DFT results

Within DD-r2SCAN, interstitial H next to interstitial O in monoclinic HfO2 [P21/c] (net spin 1 μB at charge -2 and 0 μB at charge -3, in a metastable form at charge -2) (remark: one charge is never the lowest (negative U); the pair isn't bound at some charges) is found to have a (-3/-2) thermodynamic transition level above the valence band edge of 3.32 eV and a (-3/-2) thermodynamic transition level below the conduction band edge of 3.26 eV.
Within r2SCAN+rVV10, antipolar orthorhombic Pbca ZrO2 with an uncompensated oxygen-vacancy concentration of 1.56% of O sites (pseudomorphic to the polar phase's (111) plane biaxially strained by -2%, adopting its own minimum-energy orientation, Zr32O63 cell) is found to have a volume per cation of 32.87 Å³ and a mean biaxial stress (tension positive) of -7.6 GPa.
An In atom (bonded to 6 O; 2.78 Å from the defect) at interstitial H (charge +1; as a hydroxyl; nearest metals Ga at 2.4 Å, Ga at 2.6 Å, Ga at 2.7 Å, In at 2.8 Å and In at 2.9 Å) in amorphous In-Ga mixed oxide with a molar In-to-Ga ratio of 1:5 was studied in r2SCAN meta-GGA (remark: such values missed their lab check, which had only other elements; a learned potential made the glass; the sign means little, as η is near 1), where its C_Q(¹¹⁵In) equals 230 MHz and its EFG tensor asymmetry equals 0.92.
Within optB88-vdW//rev-vdW-DF2, the reaction HfF4(g) + 4 SiH4(g) → HfSi2(s) + 2 SiF2(g) + 8 H2(g) (remark: this method missed its lab check, putting depositions too far uphill) is found to have a reaction energy (electronic) of 2.51 eV, a ΔrG at 200 °C, pi = 1 bar for every gas of -0.48 eV, a ΔrG at 300 °C, pi = 1 bar for every gas of -1.04 eV and a ΔrG at 400 °C, pi = 1 bar for every gas of -1.61 eV.
Within HSE06+D3(BJ) + transition-state theory with a kT/h prefactor, a regular aluminum–oxygen bond near the interface of amorphous Al2O3 on SnO(001) (0.4 Å into the amorphous Al2O3 from interface 1, total charge 0, reaction: Al-O + H2 → Al-H + H-O) (remark: one path at one site in one model; an end point may not be fully relaxed; may include a change elsewhere in the stack; not checked against measurements) is found to have a log10(kf/s⁻¹) with zero-point energy correction at 125 °C of 9.1 and a log10(kf/s⁻¹) with zero-point energy correction at 400 °C of 10.9.
Within r2SCAN+rVV10, a surface Al atom (bonded to 9 Al, and to Al of the adsorbate; 0.1 Å above the adsorbate-free surface's top heavy atom) beside the adsorbed product of the step AlMe3 → AlMe2* + Me* on Al(111) (clean surface) (adsorbed at an areal density of 0.91/nm²) (remark: the product may have lower forms) is found to have a smallest bonded Al–Al distance of 2.80 angstrom, an Al-Al bond length (max) of 2.88 angstrom and a bond distance r(Al–Al) to the adsorbate of 2.77 angstrom.
Within DD-PBE0 + transition-state theory with r2SCAN prefactors, a substitutional chlorine impurity (Cl_O) in an amorphous oxide of In and Zn in the atomic ratio 1:3 (site-averaged) (remark: a learned potential made the glass; not checked against measurements; a lower hop is often missed; one hop doesn't show how mobile it is) is found to have a log10 of the Cl jump frequency per second via the lowest-barrier path, q = +1, at 100 °C of -14.0, a log10 of the Cl jump frequency per second via the lowest-barrier path, q = +1, at 250 °C of -6.3 and a log10 of the Cl jump frequency per second via the lowest-barrier path, q = +1, at 400 °C of -2.0.
Li_Mg in Zn3MgSe4 [P-43m] (ordered phase of the alloy) was studied in HSE06 hybrid DFT (remark: this charge state isn't settled), where its minimum Li–Se interatomic distance in charge state +1 equals 2.35 angstrom, its off-center displacement of Li (charge state +1) equals 0.42 angstrom, its minimum Li–Se interatomic distance in charge state -1 equals 2.47 angstrom and its off-center displacement of Li (charge state -1) equals 0.01 angstrom.
an Al vacancy near the interface of pseudomorphic Al0.25Ga0.75N on GaN(0001) (1.0 Å into the Al0.25Ga0.75N from interface 2, the N-face (000-1) of GaN against Al0.25Ga0.75N, site bonded to 4 N) was studied in HSE06 hybrid DFT (remark: one site in one model; a metastable level; the defect moves or rebonds away from this site; a broken-symmetry spin state; this method missed its lab check; includes rebonding), where its ε_vert(+2→+1) − E_VBM(GaN) equals 1.97 eV, its E_rel (q: +2 → +1, after the vertical transition) equals 1.03 eV and its mass-weighted displacement ΔQ between charge states +2 and +1 equals 12.1 amu^½ Å.
Within r2SCAN meta-GGA, the Hf_In–Vac_O center in bixbyite diindium trioxide (In site type: 6 × O at mean 2.19 Å, spin polarization 1 μB at q = +2 and 0 μB at q = +1) (remark: the pair isn't bound at some charges; from an extrapolated curve; such values missed their lab check) is found to have an energy released on relaxing charge state +1 from the equilibrium geometry of charge state +2 to its own of 0.43 eV and a Huang–Rhys factor in charge state +1, starting from the geometry of charge state +2 of 19.
Within a collision-limit estimate on PBE0-D3(BJ), the gas-phase reaction [Y(NHMe)3]2 → 2 Y(NHMe)3 (remark: not checked against measurements) is found to have an upper-bound log10 k(p→∞) at 300 °C, with k in s⁻¹ of -2.8 and an upper-bound log10 k(p→∞) at 400 °C, with k in s⁻¹ of 0.6.
Within HSE06-D3//r2SCAN+rVV10, F2 adsorbed on fluorinated rutile SnO2(110) with 4.7 terminal and 4.7 bridging F per nm² (non-dissociative adsorption, θ = 0.78 nm⁻²) (remark: not checked against measurements; depends on the slab's thickness) is found to have an E_ads (negative for stable adsorption) of -0.09 eV.
cleavage of the Sn-O bond of a Sn(OH)3-OIn(OH)2(H2O) model cluster (oxide of In, Ga, Zn or Sn, e.g. IGZO, ITO) by HCl in water (route starting with metal binding of the new group, in 1 M pre-associated etchant with 3 extra explicit solvent waters) was studied in r2SCAN-D4/SMD//B3LYP-D4 (remark: this method missed its lab check; the change with temperature is unreliable; the metal has fewer neighbors than in many solids, so may react far more easily than its film; the metal may hold too few waters; ωB97M-V's barriers on metals are below measured ones; forms with a further bridge, which can be much lower, were left out), where its log10(k_Eyring/s⁻¹) per bond at 80 °C with 1 mol/L pre-associated etchant equals 5.4.
CH3CH2CH3(a) → CH3CH2CH2(a) + H(a) on the Al-terminated (100) face of NiAl was studied in harmonic transition-state theory on rev-vdW-DF2 (remark: this method missed its lab check on barriers), where its log10 of the forward rate constant in s⁻¹ at 200 °C equals 3.4, its log10 of the forward rate constant in s⁻¹ at 300 °C equals 4.8, its log10 of the forward rate constant in s⁻¹ at 400 °C equals 5.9, its log10 of the reverse rate constant in s⁻¹ at 300 °C, per site at unit coverages equals -0.3 and its log₁₀ of the surface reaction probability per collision from the gas phase at 300 °C equals -7.8.
The Fe_Ga–S_O center in beta-gallium sesquioxide (charge +2, spin 5/2, on the O site with 3 Ga at a mean 1.91 Å and the Ga site with 6 O at a mean 2.00 Å, about C1 symmetry, nucleus: O with 2 Ga at 1.85 to 1.87 Å and 1 Fe at 1.94 Å, 1.94 Å from the atom with the most spin) was studied in DD-PBE0 on HSE06 geometries, where its a_iso(¹⁷O) equals -14.8 MHz, its ¹⁷O dipolar hyperfine coupling T (A∥ = a_iso + 2T) equals 1.67 MHz, its ¹⁷O quadrupolar coupling constant CQ equals 5.81 MHz and its net unpaired spin inside the atomic Voronoi polyhedron equals 0.119 electrons.
the Si(CH3)(OH)2-NHSiH3 + 2 HF reaction (aqueous, Si-N cleavage, SiCN cluster model) (associative mechanism, 3 additional explicit waters, preformed etchant complex at 1 mol/L) was studied in PBE0-D3(BJ)/SMD//B3LYP-D4 (remark: this method missed its lab check; ωB97M-V's Si-N barriers are far below those from measured etch rates), where its maximum Gibbs energy rise from the reactants or any minimum to a later transition state at 25 °C equals 43.0 kJ mol⁻¹ and its log10(k_Eyring/s⁻¹) per bond at 25 °C with 1 mol/L pre-associated etchant equals 5.3.
The Si_As–Vac_As center in zinc blende gallium monoarsenide [F-43m] (charge 0, C1 symmetry, local vibrational mode: the highest of 3) was studied in r2SCAN meta-GGA, where its ²⁸Si→³⁰Si isotope shift of the harmonic frequency for the defect's Si atom equals -10.9 1/cm.
The Al_Si–Vac_O center in quartz (silicon(IV) oxide) [P3_221] (total magnetic moment 1 μB for q = 0 and 0 μB for q = -1) was studied in HISS (remark: one charge is never the lowest (negative U); such values missed their lab check), where its vertical optical emission energy, conduction band to defect, charge 0 before capture equals 2.33 eV, its vertical optical ionization energy, electron to the conduction band, initial charge state -1 equals 6.53 eV, its vertical emission energy for radiative capture of a hole by the defect in charge state -1 equals 2.44 eV and its vertical optical ionization energy, hole to the valence band, initial charge state 0 equals 6.64 eV.
Within ωB97M-V//ωB97X-D3(BJ), the gas-phase reaction MoO2(acac)2 + SiH3NHSiH3 → MoO2(N(SiH3)2)(acac) + Hacac (second reactant: a molecular model of an imide bridge; surface modeled: silicon nitride; Hacac: acetylacetone (enol), acac: acetylacetonate) (remark: not checked against measurements) is found to have an enthalpy of reaction at 298 K of 51.1 kJ mol⁻¹, a reaction Gibbs energy ΔrG at 100 °C and 1 bar of 46.2 kJ mol⁻¹, a reaction Gibbs energy ΔrG at 200 °C and 1 bar of 44.4 kJ mol⁻¹, a reaction Gibbs energy ΔrG at 300 °C and 1 bar of 42.6 kJ mol⁻¹ and a reaction Gibbs energy ΔrG at 400 °C and 1 bar of 40.7 kJ mol⁻¹.
the third transition state in the aqueous cleavage of the Si-O bond of Si(OH)3-OAs(OH)2 (a cluster model of arsenic-doped oxide) by H2F3⁻ (3 further explicit waters, etchant at 1 mol/L, associative path; at this point: Si-O breaks and H transfer) was studied in ωB97M-V/SMD//B3LYP-D4, where its WBI of the Si–O bond to the leaving group equals 0.21, its net atomic charge of the silicon centre from intrinsic atomic orbitals equals 1.94 e and its intrinsic atomic orbital (IAO) charge of the departing oxygen equals -0.80 e.
Within LAK on r2SCAN geometries, an O atom (bonded to 3 In and 1 Ga; 3.47 Å from the defect) at interstitial H (charge -1; as H on metal; nearest metals In at 1.7 Å, Zn at 2.2 Å, Ga at 3.0 Å, In at 3.1 Å and In at 3.5 Å) in amorphous mixed oxide of indium, gallium and zinc in the atomic proportions 10:1:1 (remark: such values missed their lab check; a learned potential made the glass; usually not the lowest form at this charge; includes a lasting rearrangement of the glass) is found to have a ¹⁷O quadrupolar coupling constant C_Q of -1.85 MHz.
A Mo atom (bonded to 5 S at 2.36 to 2.37 Å; 2.4 Å from the defect's centre; 2.9 Å into the monolayer MoS2 from the other interface) at an S vacancy (charge +1; spin moment 1 μB; 1.5 Å into the monolayer MoS2 from the interface) in a stack of monolayer MoS2 capped with amorphous SiO2 was studied in PBEsol ΔSCF on HSE06+D3(BJ) geometries (remark: atoms' shifts narrowly missed their lab check; one small model of the interface; includes a wider rearrangement of the stack; atoms move off their sites; includes a move of the unpaired electrons, which photoemission may not show), where its final-state (screening) part of the Mo 3d shift (relative to the mean line inside the monolayer MoS2 without the defect) equals -0.19 eV.
Within r2SCAN meta-GGA, Vac_Zn in cubic zinc telluride (total magnetic moment 1 μB for q = -1 and 0 μB for q = -2) (remark: depends on the cell's size; such values missed their lab check) is found to have an energy released on relaxing charge state -1 from the equilibrium geometry of charge state -2 to its own of 0.06 eV, a Huang–Rhys factor in charge state -1, starting from the geometry of charge state -2 of 3.9, an effective phonon energy ħΩ in charge state -1, along the -1/-2 configuration coordinate of 9 meV, an energy released on relaxing charge state -2 from the equilibrium geometry of charge state -1 to its own of 0.07 eV, a Huang–Rhys factor in charge state -2, starting from the geometry of charge state -1 of 5.0 and an effective phonon energy ħΩ in charge state -2, along the -1/-2 configuration coordinate of 11 meV.
The Be_In–P_In center in zinc blende indium monophosphide [F-43m] (charge -1, Cs symmetry, atom: the defect's P, with 4 P as neighbours) was studied in r2SCAN meta-GGA (remark: further local modes may be missing; the cell may be too small), where its largest principal self-force constant with all other atoms frozen equals 8.30 eV/Å², its on-site IFC (intermediate axis, other atoms fixed) equals 7.72 eV/Å² and its on-site IFC (softest axis, other atoms fixed) equals 6.48 eV/Å².
A Zn atom (neighbours O at 1.95, 1.95 and 2.08 Å; H at 1.61 Å; nearest metal Zn at 2.72 Å; 1.61 Å from the defect) at interstitial H (charge -1; as H on metal; nearest metals Zn at 1.6 Å, Zn at 1.6 Å, In at 2.9 Å, In at 2.9 Å and In at 3.2 Å) in amorphous In-Zn mixed oxide with a molar In-to-Zn ratio of 1:1 was studied in LAK ΔSCF on r2SCAN geometries (remark: not checked against measurements; a learned potential made the glass; usually not the lowest form at this charge; includes a lasting rearrangement of the glass; without the cell's charged background, about 0.2 eV higher per unit of positive charge), where its Zn 2p core-level binding energy shift relative to the Zn average in the defect-free film equals 0.10 eV.
A surface Ni atom (bonded to 4 Si, and to Sn of the adsorbate; 0.1 Å above the adsorbate-free surface's top heavy atom) beside reacted Sn(NMe2)4 (split into C6H18N3Sn (on Ni and Si) and C2H6N (on Si)) on NiSi(010) (clean surface, Pnma indexing, b = shortest axis) (adsorbed at an areal density of 0.44/nm²) was studied in RPBE ΔSCF on r2SCAN+rVV10 geometries (remark: its lab check passed, but had no case like this; the thin slab distorts; the surface is metastable, as it has a lower form; other products may be lower), where its Ni 2p3/2 relative binding energy (substrate line set to zero) equals -0.51 eV.
One Kr atom in non-crystalline ZrSiO4 (at one cell's bottleneck, in a ring of 3 Zr, 2 Si and 5 O atoms, centred 2.14 Å from the nearest atom of the undisturbed glass, closest contact Kr to O 2.56 Å) was studied in PBE0-D3(BJ) on r2SCAN+rVV10 geometries (remark: not checked against measurements; a learned potential made the glass; bonds of the glass change), where its activation energy for permeation, from the gas phase to the top of the easiest path through the glass equals 3.17 eV and its diffusion barrier (highest point on the lowest-barrier path through the glass, relative to the lowest-energy site) equals 2.63 eV.
The reaction Al(CH3)2* + H* → AlCH3* + CH4(g) (elimination from an adsorbed fragment; the group's CH3 leaves with the other site's H) at two bonded surface atoms (In-H and N-Al(CH3)2) on otherwise uncovered (10-10) surface of InN (1.61 nm² surface cell) was studied in transition-state theory on RPBE//r2SCAN+rVV10 (remark: not checked against measurements; the surface rearranged as it relaxed), where its common logarithm of the rate constant in s⁻¹ for going from the path's initial state over the barrier at 400 °C equals 4.1, its common logarithm of the rate constant in s⁻¹ for going from the path's initial state over the barrier at 550 °C equals 5.8 and its common logarithm of the rate constant in s⁻¹ for going from the path's initial state over the barrier at 700 °C equals 7.0.
Within PBEsol on HSE06 geometries, Cr_Ti in rutile titanium(IV) oxide (charge 0, spin 1, about C2 symmetry, nucleus: Cr with 6 O at 1.76 to 2.08 Å, part of the defect and with the most spin) is found to have a net unpaired spin inside the atomic Voronoi polyhedron of 1.850 electrons.
A surface Ta atom (bonded to 5 N, and to N of the adsorbate; 0.5 Å below the adsorbate-free surface's top heavy atom; one of 2 alike) beside intact adsorbed Sn(NMe2)4 on clean, distorted cubic TaN(100) surface (adsorbed at an areal density of 0.65/nm²) was studied in RPBE ΔSCF on r2SCAN+rVV10 geometries (remark: its lab check passed, but had no case like this; the thin slab distorts; the surface is metastable, as it has a lower form; the slab is probably too thin, so it may be 0.4 eV off; at best metastable, as a reacted form is lower), where its Ta 4f7/2 relative binding energy (substrate line set to zero) equals -0.16 eV.
the aqueous cleavage of the Si-O bond of Si(CH2SiH3)(OH)2-OSiH3 (a cluster model of a low-k film or a silane's monolayer) by water (helped by H3PO4) (plus 3 explicit H2O, etchant conc. 1 M, proceeding associatively) was studied in LC-ωPBE-D3(BJ)/SMD//B3LYP-D4 (remark: this method missed its lab check), where its ΔG of the reactant complex vs. separated reactants (25 °C) equals 17.0 kJ mol⁻¹, its relative Gibbs energy of the intermediate adduct (25 °C, separated reactants taken as zero) equals 92.8 kJ mol⁻¹ and its Gibbs energy ΔG of the post-reactive complex relative to the reactants at infinite separation (25 °C) equals 27.5 kJ mol⁻¹.
V_O near the SiO2/Si(001) interface (1.3 Å into the amorphous SiO2 from interface 1, total charge 0, reaction: Si-Si + HF → Si-F + H-Si) was studied in HSE06 hybrid DFT (remark: one path at one site in one model; not checked against measurements), where its barrier for the forward reaction equals 1.53 eV, its reverse reaction barrier equals 2.97 eV and its ΔE = E_final − E_initial equals -1.43 eV.